AB-type thermal ALD process for Rh on Rh(100) (A = Rh(C2H4)2(acac), B = H2O), doses: 10 Pa for 2 s then 100 Pa for 10 s, with 5 s purges, acac: acetylacetonate
functional: a mean-field microkinetic model on rev-vdW-DF2 (worse than guessing on published processes)
remark: this model missed its lab check; the model has no sink for the precursor's carbon, so any that stays limits growth; saturation is unsure, as dense layers rebuild the surface; no growth of Rh, with solid C favoured; that may be false, as this functional puts deposition too far uphill
net Rh deposition per ALD cycle at 100 °C: 0.00 atoms/nm²

thermal ALD of RhSi on Si-terminated MnP-type RhSi(011) (b < a < c) using CpRh(C2H4)2 followed by Si2H6, doses: 10 Pa for 2 s then 100 Pa for 10 s, with 5 s purges
functional: a mean-field microkinetic model on optB88-vdW//rev-vdW-DF2 (worse than guessing on published processes)
remark: this model missed its lab check; the model has no sink for the precursor's carbon, so any that stays limits growth; no growth of RhSi; that may be false, as this functional puts deposition too far uphill
net Rh deposition per ALD cycle at 100 °C: 0.00 atoms/nm²
net Si deposition per ALD cycle at 100 °C: 0.00 atoms/nm²